Calculated properties

| compound | symmetry | system | functional | result | experimental value |
|---|---|---|---|---|---|
| TaI3Br | C2 | - | DD-r2SCANH with spin-orbit coupling | computed electronic band gap 1.76 eV | - |
| H6Si2O | Cmc2_1 | - | r2SCAN+D4 | net magnetization 0.00 Bohr magnetons per atom | - |
| TlSe-type TlInSe2 | - | start: r²SCAN | GW (G0W0@r2SCAN) | computed electronic band gap 1.53 eV | band gap = 1.2 eV (indirect) |
| Na2Sn3Br8 | C2/m | - | r2SCAN with spin-orbit coupling | valley splitting energy at the top of the valence band with the r2SCAN meta-GGA 0.000 meV | - |
| NaTl2CrF6 | Fm-3m | - | r²SCAN | mass per unit volume 6.66 g/cc; energy relative to competing phases -54 meV per atom; atomization energy per atom 4.10 eV atom⁻¹ | - |
| NbTeBr3 | P-1 | - | r2SCAN+rVV10 | cell volume per atom 31.2 A^3/atom | - |
| K2PtS2 | Immm | - | r2SCAN+rVV10 | mass per unit volume 4.74 g/cc; energy relative to competing phases -129 meV per atom; atomization energy per atom 3.94 eV atom⁻¹ | - |
| Ag3NbSe3S | R3m | - | r2SCAN+rVV10 | mass per unit volume 5.05 g/cc; energy relative to competing phases 44 meV per atom; atomization energy per atom 3.89 eV atom⁻¹ | - |
| Sc2ZrAs2Se2 | C2/m | - | r2SCAN+rVV10 | heat of formation -1.58 eV atom⁻¹ | - |
| GaGeTe2 | P3m1 | - | r2SCAN+D4 | mass per unit volume 5.44 g/cc; energy relative to competing phases 61 meV per atom | - |
| LiTl2InF6 | Fm-3m | - | HSE06 | computed smallest direct gap 5.07 eV | - |
| LuBiCl6 | P2_1/m | - | r2SCAN+rVV10 | cell volume per atom 24.0 A^3/atom | - |